ωB97M-V//r²SCAN+rVV10 predicts that adsorbed F2 on hydroxylated alpha-Al2O3(0001), 15.3 bridging OH/nm² (coverage 0.73 per nm², reacted: split into F (on O) and HF (with H from the surface, unbound), 1 F-F bond opened) (remark: not checked against measurements) has an adsorption energy of the reacted state relative to the gas-phase molecule (negative if exothermic) of -2.22 eV.
CCSD(T)//ωB97X-D3(BJ) gives the gas-phase dissociative electron attachment e⁻ + Te(SiMe3)F → Te(SiMe3)⁻ + F (remark: not checked against measurements) a minimum energy thermochemically required for the reaction at 0 K of 1.21 eV.
optB88-vdW//rev-vdW-DF2 predicts that the surface reaction CHCHCHCHCO* + O* ⟶ CCHCHCHCO* + OH* on the Co(0001) slab (remark: not checked against measurements) has a surface reaction energy ΔE, each adsorbate in its own cell of 0.18 eV.
HSE06 ΔSCF on r²SCAN+rVV10 geometries gives a surface Hf atom (bonded to 6 O, and to F of the adsorbate; 1.4 Å below the adsorbate-free surface's top heavy atom) beside intact adsorbed hexafluoroacetylacetone (enol) on OH-terminated amorphous HfO2 (6.7 OH nm⁻²) (surface coverage 0.84 nm⁻²) (remark: its lab check passed, but had no case like this; one small patch, and a learned potential made the glass; at best metastable, as a reacted form is lower; a bond of the surface opens; less sure for a transition metal in a compound) a Hf 4f7/2 core-level shift with respect to the substrate line of 0.98 eV.
r²SCAN+rVV10 predicts that one HCl molecule in low-density amorphous form of SiO2 (most stable site in a single supercell, center 3.28 Å from the nearest unperturbed host atom, shortest guest–host distance d(H–O) = 2.03 Å, static) (remark: the glass is a bond-switching model) has a sum of the net Bader charges of the molecule's atoms of 0.00 e, a length of the intramolecular bond (r_intra) of 1.290 Å, a largest single-atom displacement of the glass network of 0.06 Å and a host strain energy of 0.02 eV.
DFT (r2SCAN) predicts that germanium dangling bond with two Ge neighbors and one O neighbor, near the interface between Ge(001) and HfO2 (0.3 Å into the Ge from interface 2, the lower (001) face of Ge against HfO2, Fermi level at the VBM of Ge, against H2 molecules) (remark: one site in one model; not checked against measurements) has a defect formation energy from the H-passivated site, charge state +1 of 1.14 eV, a defect formation energy from the H-passivated site, charge state 0 of 0.71 eV and a defect formation energy from the H-passivated site, charge state -1 of 0.56 eV.
PBE0-D3(BJ) predicts that gaseous Hf(NMe2)3(OSiMe3) has a μ of 0.31 D, an E_HOMO of -5.94 eV, a calculated energy difference between the LUMO and the HOMO of 5.58 eV, an E_ZPE of 940.9 kJ mol⁻¹, a standard entropy S° at 298 K of 723 J/(mol K) and a harmonic frequency of the strongest IR band of 986 cm^-1.
r²SCAN+rVV10 gives one Xe atom in amorphous sp²-bonded BN (at one cell's bottleneck, in a ring of 8 B and 8 N atoms, centred 2.3 Å from the nearest atom of the undisturbed glass, closest contact Xe to B 2.69 Å, at the transition state) (remark: the glass is a bond-switching model) a highest harmonic frequency of the guest (host atoms fixed) of 200 cm^-1 and a 2nd highest harmonic frequency from the guest-only partial Hessian of 160 cm^-1.
r²SCAN+rVV10 gives the etch step (*Ge)2(*GeH)GeH + F(g) → (*Ge)2(*GeH)Ge• + HF(g) (F• taking H) on germanium (100) surface in the 2×1 reconstruction with one hydrogen atom at each end of every dimer (lateral cell size: 1.28 nm²) (remark: this method missed its lab check on barriers; a lower path may exist; no saddle was found; semilocal DFT tends to lower or remove radicals' barriers) a kinetic barrier from the starting point of the reaction pathway of 0.00 eV and an overall barrier height (greatest energy of any state above any preceding one, desorption steps included) of 0.19 eV.
HSE06 on r²SCAN geometries predicts that a Zn atom (bonded to 4 O at 1.91 to 2.04 Å) in a-In–Ga–Zn–O with cation ratio In:Ga:Zn = 4:2:3 (non-defective cell, melt-quench realization 2) (remark: such values missed their lab check; a learned potential made the glass) has a QCC C_Q for Zn-67 of -19.9 MHz.
r²SCAN+rVV10//rev-vdW-DF2 predicts that an adlayer of N(CH3)2 on Co/Si-terminated CoSi(100) (1.17 nm² cell) (remark: not checked against measurements; the slab's lower magnetic state isn't used) has an average formation energy per adsorbate at a coverage of 0.9 nm⁻², relative to gas-phase CH4, NH3 and H2 of 0.90 eV, an average formation energy per adsorbate at a coverage of 1.7 nm⁻², relative to gas-phase CH4, NH3 and H2 of 0.91 eV, an average formation energy per adsorbate at a coverage of 2.6 nm⁻², relative to gas-phase CH4, NH3 and H2 of 0.98 eV, an average formation energy per adsorbate at a coverage of 3.4 nm⁻², relative to gas-phase CH4, NH3 and H2 of 1.03 eV, an average formation energy per adsorbate at a coverage of 4.3 nm⁻², relative to gas-phase CH4, NH3 and H2 of 1.14 eV and an average formation energy per adsorbate at a coverage of 5.1 nm⁻², relative to gas-phase CH4, NH3 and H2 of 1.41 eV.
r²SCAN+rVV10 gives tetragonal (P42/nmc) HfO2 with Ni on 9.38% of the cation sites and compensating vacancies on 4.69% of the O sites (stress-free, one quasi-random Hf29Ni3O61 cell) (remark: not checked against measurements; the tetragonal cell is distorted, and is tetragonal only on average) a Hill-averaged bulk modulus of 224 GPa and a Hill shear modulus, GH of 100 GPa.
DFT (LDA) predicts that Ca/Hf co-substituted wurtzite GaN with cation-site fractions of 16.7% Ca and 16.7% Hf ((0001) film, +2% epitaxial strain, one Ga32Ca8Hf8N48 SQS supercell) (remark: not checked against measurements) has an a lattice parameter of 3.384 Å and a c of 5.123 Å.
r²SCAN+rVV10 gives a free-standing (001) film of 6 cation layers cut from polar orthorhombic (Pca21) ZrO2 (polar axis c, 1×2 cell, with 2 × (OH⁻ added on the positive face and H⁺ added on the negative face), doped with 1 Al for Zr and 1 interstitial H per 53 Å² cell, dopants in the outermost cation layer at the polarization's positive face) (remark: not checked against measurements; sensitive to the arrangement of H; the k-mesh can miss a band edge) an IE (positive polar face) of 6.57 eV, an ionization energy (IE) at the face with negative polarization charge of 5.92 eV, an electron affinity of the positive polar surface of 2.34 eV, a χ (P⁻ surface) of 1.69 eV and a calculated band gap (counting any surface states) of 4.23 eV.
rev-vdW-DF2 predicts that one zinc atom replacing aluminum in the uppermost plane of the aluminum-terminated (001) face of theta-CuAl2 (remark: this method missed its lab check on pure metals) has a substitutional energy of Zn at the Al site (μ_Zn and μ_Al from the pure solids) of 0.05 eV and an E_segr from a like site at 4.7 Å depth to this site (negative if exothermic) of -0.21 eV.
LAK on r²SCAN geometries gives an O atom (bonded to 3 In; to 4 In without the defect; 3.22 Å from the defect) at an O vacancy holding one H (charge +1; as H on metal; the missing O was bonded to 1 In, 1 Ga and 1 Zn; nearest metals Ga at 1.8 Å, Zn at 2.0 Å, In at 2.5 Å, Zn at 3.3 Å and In at 3.8 Å) in a-In–Ga–Zn–O with cation ratio In:Ga:Zn = 5:1:6 (remark: such values missed their lab check; a learned potential made the glass) an electric quadrupole coupling constant C_Q of the O-17 nucleus of 3.84 MHz.
r²SCAN+rVV10 predicts that a slab model of the cubic ZrO2 (111) surface (Fm-3m, free-standing, 5 cation layers) (at -1.5% biaxial strain, bare, held to its symmetry) (remark: this method missed its lab check; keeps its phase only while its symmetry is held) has a cation interlayer relaxation Δd_1,2 vs. bulk (counted from the surface inward, top and bottom averaged) of -1.5 % and a cation interlayer relaxation Δd_2,3 vs. bulk (counted from the surface inward, top and bottom averaged) of 0.3 %.
harmonic transition-state theory on optB88-vdW//rev-vdW-DF2 gives AlH2Cl(ads) → AlH2(ads) + Cl(ads) on NiAl(110) with mixed Al/Ni termination (remark: the same calculation in rev-vdW-DF2 missed its lab check on barriers; no saddle was found on the path) a log₁₀ of the forward rate constant kf (s⁻¹) at 200 °C of 8.0, a log₁₀ of the forward rate constant kf (s⁻¹) at 300 °C of 9.0, a log₁₀ of the forward rate constant kf (s⁻¹) at 400 °C of 9.8, a log10 of the reverse rate constant in s⁻¹ at 300 °C, per site at unit coverages of 13.1 and a log10 of the reactive uptake coefficient per gas-surface collision at T = 300 °C of 0.0.
HSE06 on r²SCAN geometries gives an In atom (bonded to 6 O; 2.96 Å from the defect) at an O vacancy holding two H (charge +2; as one H on metal and a hydroxyl; the missing O was bonded to 2 In, 1 Ga and 1 Zn; nearest metals Zn at 1.9 Å, In at 2.2 Å, Ga at 2.4 Å, In at 2.6 Å and Zn at 3.2 Å) in a-In–Ga–Zn–O with cation ratio In:Ga:Zn = 2:1:2 (remark: such values missed their lab check, which had only other elements; a learned potential made the glass) a C_Q(¹¹⁵In) of 152 MHz.
r²SCAN+rVV10 gives the reaction Y-O + HF → Y-F + H-O of one molecule with one Y-O bond in amorphous Y2Si2O7 (at one 2.26 Å bond picked for a low transition state and for a low product, with the attacked Y bonded to 8 O, and the leaving O to 1 Si and 2 Y at angles of 98° and 141° to the bond) (remark: this method missed its lab check on reaction energies; a learned potential made the glass; other bonds change too; the search is unsure in glasses with a metal; the molecule falls apart with no barrier; the attacked bond doesn't fully break) a Gibbs energy of reaction ΔrG (25 °C, all partial pressures 1 bar) of -1.79 eV, a Gibbs energy of reaction ΔrG (400 °C, all partial pressures 1 bar) of -1.20 eV and a Gibbs energy of reaction ΔrG (900 °C, all partial pressures 1 bar) of -0.44 eV.
DFT-PBEsol gives Al-doped rutile TiO2 with 2 Al replacing Ti and 1 O vacancy per 8 formula units ((101) film held at 50% of the full epitaxial strain for a RuO2 substrate, most favorable configuration found, space group P1, ideal rutile coordinate system) (remark: not checked against measurements; undoped rutile TiO2 comes out much too soft; includes local shifts around the defects) an average polar displacement of Ti along a of 0.041 Å, a mean polar displacement Δ_Ti along b of 0.040 Å, a site-averaged Ti polar displacement δc of 0.045 Å and an ionic contribution to the polarization based on formal charges of 13.2 μC cm⁻².
ωB97M-V/C-PCM//B3LYP-D4 gives the H2O2-induced oxidation in water of the Ge–Sn linkage in a Ge(OH)3–SnH3 cluster representing GeSn (1 M etchant, +3 explicit H2O, multi-step oxidation) (remark: this method missed its lab check; probably too high, as this functional overestimates saddles with a long O-O bond) a Gibbs energy of the second transition state relative to the separated reactants (Sn-O forms, Ge-Sn breaks, O-O breaks and 2 H transfers, 25 °C) of 115.0 kJ/mol.
ωB97X-D3(BJ) gives the gas-phase reaction SiCl3(CH2CH2CH3) + SiH(OSiH3)3 → Si(OSiH3)3(SiCl2(CH2CH2CH3)) + HCl (second reactant: a molecular model of a hydride; surface modeled: silica) a Si-Si distance (new bond in the first product) of 2.32 Å, a Si-Si Mayer bond order (new bond in the first product) of 0.89, a partial charge on the reaction-site silicon of the first product (Hirshfeld) of 0.28 e, a r(H–Cl) for the bond formed in the second product of 1.28 Å and a MBO(H–Cl) for the new bond in the second product of 0.99.
Experimentally, Ru (hexagonal close packed, P63/mmc) has a work function of 4.71 eV. RPBE on rescaled PBEsol geometries gives a ruthenium metal(20-21) slab (P63/mmc, no. 194) (non-reconstructed, misoriented from (10-10), terraces capped by a narrowly spaced plane pair, second most energetically favorable edge termination at the PBEsol level, its lowest-coordination site being Ru with 6 nearest neighbors) (remark: not checked against measurements) a workfunction of 4.16 eV.